First-principles data

* H₂O₂/GaN(0001) with NH₂ and NH₃ on the top-layer Ga atoms in a 3:1 ratio, intact molecule, surface coverage 0.95 nm^-2: ωB97M-V//r²SCAN+rVV10 (remark: not checked against measurements; the slab has an unscreened polarization field) E_ads (negative for stable adsorption) -0.43 eV
* hydrogen-terminated silicon (111) with one Si-H bond per top-layer atom, etch step (*Si)3SiCl + HF(g) → (*Si)2SiClF + *SiH (HF breaking the Si-Si back bond), 1.15 nm² surface cell: transition-state theory on rev-vdW-DF2//r²SCAN+rVV10 (remark: r2SCAN+rVV10 missed its lab check on barriers; other bonds change too) log10 of the reaction rate per free site in s⁻¹ from the gas phase at 1 Torr and 25 °C -23.5, log10 of the reaction rate per free site in s⁻¹ from the gas phase at 1 Torr and 250 °C -12.1, log10 of the reaction rate per free site in s⁻¹ from the gas phase at 1 Torr and 600 °C -5.9, log10 k (k in s⁻¹, reaction from the adsorbed state, 25 °C) -17.7, log10 k (k in s⁻¹, reaction from the adsorbed state, 250 °C) -5.0
* amorphous HfO₂ surface at a coverage of 6.7 F atoms per nm², C atom (bonded to 2 H, C and Al; C-C 1.54 Å, C-Al 1.96 Å) of intact adsorbed AlEt3, areal coverage of 0.84 per square nanometer: HSE06 ΔSCF on r²SCAN+rVV10 geometries (remark: not checked against measurements; one small patch, and a learned potential made the glass; the surface is metastable, as it has a lower form) C 1s CLS (ref. C bonded to 2 H, C and Al in AlEt3 gas) -0.88 eV
* indium gallium oxide (amorphous, 3 In per 1 Ga), In atom (neighbours O at 2.11, 2.14, 2.27, 2.28 and 2.37 Å; H at 1.84 Å; nearest metal Ga at 3.30 Å; 1.84 Å from the defect) at interstitial H (charge -1; as H on metal; nearest metals In at 1.8 Å, In at 2.1 Å, In at 2.8 Å, In at 2.9 Å and In at 3.5 Å): LAK ΔSCF on r²SCAN geometries (remark: not checked against measurements; a learned potential made the glass; usually not the lowest form at this charge; without the cell's charged background, about 0.2 eV higher per unit of positive charge) In 3d binding energy relative to the average for indium in the defect-free film 0.00 eV
* the reaction Ti(N(CH3)2)2Cl2* → Ti(N(CH3)2)Cl2* + N(CH3)2* on Si/Ti-terminated C54-TiSi2(131) (axes a < b < c): RPBE//rev-vdW-DF2 (remark: it probably has a faster way to split) reaction barrier measured from the adsorbed reactant 0.45 eV, E_TS relative to the gas-phase reactant -0.46 eV
* hydroxylated α-Al2O3(0001), with 15.3 bridging OH per nm², band of the O-H stretch of weakly hydrogen-bonded OH bonded to two Al (the lower in wavenumber of 2 such; one mode per cell) at the reacting site before the step O-SiMe3* + ZnEt2 → O-ZnEt* + SiMe3Et (earlier: SiMe3(NMe2) binds at O-H and loses NMe2 as HNMe2), 1.4 nm² cell: PBEsol (remark: such values missed their lab check in r2SCAN+rVV10) harmonic wavenumber 3716 cm-1
* decomposition of surface-bound (CH₃)₃CNH₂ to surface-bound (CH₃)₃CNH and H on Mo(110) with 1.7 coadsorbed C₆H₆ per nm², surface cell area 1.75 nm²: r²SCAN+rVV10//rev-vdW-DF2 (remark: the same calculation in rev-vdW-DF2 missed its lab check on clean surfaces' barriers; any barrier to entering the layer is left out) E_TS relative to the gas-phase reactant -0.52 eV
* alpha-quartz silica, (Hᵢ + V_O) complex, net spin moment: 0 μB for charge +1, 1 μB for charge 0: HSE06 (remark: one charge is never the lowest (negative U); one vibration describes it poorly; from an extrapolated curve; such values missed their lab check) S (q = 0, from the q = +1 geometry) 180
* gallium zinc oxide (amorphous, 1 Ga per 2 Zn), O atom (bonded to 2 Ga and 2 Zn; 2.86 Å from the defect) at an O vacancy holding two H (charge 0; as two H on metals; the missing O was bonded to 2 Ga and 1 Zn; nearest metals Zn at 1.7 Å, Ga at 2.3 Å, Ga at 2.3 Å, Zn at 3.4 Å and Ga at 3.4 Å): r2SCAN (remark: such values missed their lab check; a learned potential made the glass) ¹⁷O C_Q -2.02 MHz, asymmetry parameter of the nuclear quadrupole interaction 0.73
* 4H-SiC(0001̄) with hydrogen surface termination, reaction NH2(g) + H* → NH3(g) (abstraction by a radical) at a surface C atom, 0.98 nm² supercell: HSE06-D3(BJ)//r²SCAN+rVV10 (remark: not checked against measurements) adsorption energy E_ads of the reactant (negative = exothermic) -0.16 eV, overall reaction energy ΔE (isolated reactants → isolated products) -0.39 eV, ΔE_rxn from separated reactants to products still adsorbed on the surface -0.63 eV, energy cost of releasing the product molecule from the surface into the gas phase 0.24 eV
* amorphous oxide with a metal composition of In:Ga:Zn = 3:2:1, In atom (bonded to 6 O at 2.09 to 2.30 Å), sample 4, generated by quenching, no defect introduced: LAK on r²SCAN geometries (remark: such values missed their lab check, which had only other elements; a learned potential made the glass) ¹¹⁵In NQCC (C_Q) -164 MHz
* cubic yttrium oxide, Al_Y, charge +1, spin 1/2, on the Y site with 6 O at a mean 2.28 Å, about C1 symmetry, nucleus: O with 1 Al at 1.87 Å and 3 Y at 2.39 to 2.57 Å, 2.77 Å from the atom with the most spin: DD-PBE0 on HSE06 geometries a_iso(¹⁷O) -9.91 MHz, anisotropic ¹⁷O hyperfine coupling constant b (A∥ = a + 2b) -13.4 MHz, electric quadrupole interaction constant eQV_zz/h of O-17 -2.43 MHz, Voronoi spin population of the atom 0.077 electrons
* a free-standing (201) film of 8 cation layers cut from antipolar orthorhombic (Pbca) ZrO2, indexed on a 10.1 × 5.3 × 5.1 Å cell, with 6 H2O taken up on each face per 75 Å² cell: r²SCAN on r²SCAN+rVV10 geometries (remark: not checked against measurements) energy with respect to the bulk monoclinic (P21/c) phase and isolated H₂O at 0 K 0.4 meV per cation, energy of the uncleaved crystal above the bulk monoclinic phase (space group P21/c) 39.8 meV per cation
* aqueous-phase Ge–O bond scission in the cluster model Ge(GeH₃)₂(OH)–OGeH₃ of native GeOx, etchant HF₂⁻, with 3 extra explicit water molecules and 1 M etchant, via an associative route: LC-ωPBE-D3(BJ)/SMD//B3LYP-D4 (remark: this method missed its lab check; no saddle was found, so a constrained structure stands in for it; in ωB97M-V/SMD it lies below a neighboring minimum, so is no barrier from that side) Gibbs free energy of TS2 (Ge–O bond cleavage) relative to the separated reactants at 25 °C 35.0 kJ mol⁻¹
* the reaction HCOOH* → CHOH* + O* on Rh(111) precovered with 2.5 Me-amd per nm², 1.57 nm² cell, Me-amd: N,N'-dimethylacetamidinate: r²SCAN+rVV10//rev-vdW-DF2 (remark: the same calculation in rev-vdW-DF2 missed its lab check on clean surfaces' barriers; the barrier may be too high, as the path starts above the reactants' lowest state; the slab's lower magnetic state isn't used; the clean surface's value is doubtful; the clean surface's cell may differ in width) transition-state energy relative to that on the clean surface, both referenced to the gas phase -0.13 eV
* Al(dmap)Cl adsorbed on Al/Cu-terminated η2-CuAl(001) (axes b < c < a), dmap: 1-dimethylamino-2-propoxide: rev-vdW-DF2 internal Al-N bond length of the adsorbate 2.09 Å, longest intra-adsorbate C-N bond length 1.49 Å, internal Al-Cl bond length of the adsorbate 2.26 Å